Calculated properties

Pd3CoGe2Si2 (space group Pm, No. 6), under 6 GPa
functional: rSCAN
N(E) within ~0.2 eV of E_F: 0.270 states/eV per atom

HfTiSi4 (space group Amm2)
functional: DFT (PBEsol)
N(E) within ~0.2 eV of E_F: 0.232 states/eV per atom

ReWS4 (space group P-6m2, No. 187)
functional: rev-vdW-DF2
N(E) within ~0.2 eV of E_F: 0.575 states/eV per atom
spin polarization around the Fermi energy: 12.02 %
maximum spin magnetic moment on a single atom: 0.312 μ_B

PtIrW2 (space group Pmm2, No. 25)
functional: WC
N(E) within ~0.2 eV of E_F: 0.487 states/eV per atom
⟨v_F⟩: 5.242 10⁵ m/s

Co3Cu2 (space group C2/m), -0.8% biaxial strain in the (100) plane
functional: DFT (PBEsol)
N(E) within ~0.2 eV of E_F: 1.034 states/eV per atom
spin polarization around the Fermi energy: -68.09 %
maximum spin magnetic moment on a single atom: 1.611 μ_B
strain energy per atom: 1.307 meV/atom
half-trace of the in-plane stress tensor (compression negative): -1.985 GPa

Sn8AuPd (space group C222, No. 21), +2% (001) biaxial strain, out-of-plane dimension fixed
functional: DFT (PBEsol)
remark: doubtful: the k-mesh, or the interpolation on it, may be too coarse
N(E) within ~0.2 eV of E_F: 0.423 states/eV per atom

SnInAg6 (space group P4/mmm, No. 123)
functional: DFT (LDA)
remark: doubtful
N(E) within ~0.2 eV of E_F: 0.317 states/eV per atom

ScCl2 (space group Fm-3m, No. 225)
functional: rev-vdW-DF2
N(E) within ~0.2 eV of E_F: 1.872 states/eV per atom
⟨v_F⟩: 1.176 10⁵ m/s